Computed values

CaBr2 (Fm-3m) / LAK / calculated VBM–CBM gap 4.42 eV
Ti3ZrSb2P2 (P3m1) / PET-OMat-S (machine-learned potential) / lowest zone-centre optic mode frequency (negative when imaginary) 91.35 cm^-1
La-Y-Cu compound LaY2Cu (P4mm) / DFT (r2SCAN) / electronic density of states near the Fermi level (within about 0.2 eV) 1.462 states/eV per atom
K2NaIrH6 (Fm-3m), +1.6% biaxial strain in the (110) plane, other dimensions held / DSH / calculated VBM–CBM gap 5.82 eV
TiHfMoSi6 (titanium hafnium molybdenum silicide) (P2) / DFT-PBEsol (remark: without LO-TO splitting) / highest-frequency Γ mode without LO–TO splitting 410 cm^-1
V3PtN (Pmmm) / DFT-PBEsol (remark: without LO-TO splitting) / highest-frequency Γ mode without LO–TO splitting 737 cm^-1
LuLi2GaS4 (lutetium lithium gallium sulfide) (I-4) / DFT-PBEsol (remark: without LO-TO splitting) / highest-frequency Γ mode without LO–TO splitting 365 cm^-1
Ba-Mg-Cu-Ag compound Ba4Mg4Cu3Ag (I4mm) / DFT-PBEsol / calculated VBM–CBM gap 0.00 eV
La-Y-Bi compound LaYBi2 (R-3m) / DFT-PBEsol / Debye temperature derived from elastic moduli 198.1 K
Ge5Si3 (R3m), +2.4% uniaxial strain along [11-20], other dimensions held / PET-OMAD-S (machine-learned potential) / E(ε) − E(0) 5.076 meV/atom / stress along the uniaxial loading direction (positive for tension) 3.098 GPa
CrCoNi2 (P4/mmm) / RPA@PBEsol (remark: doubtful: it includes the strain energy of another functional's geometry) / formation energy from the elements 0.07 eV atom⁻¹
CsCl-type CoSi, +1% axial strain in the [001] direction / DFT-PBEsol / magnetization M 0.23 Bohr magnetons per atom